Calculated properties

At the DFT-PBEsol level, Ni6 Ti7 (R-3m) (+1.5% biaxial strain in the (0001) plane) shows a volume of 13.4 Å³/atom.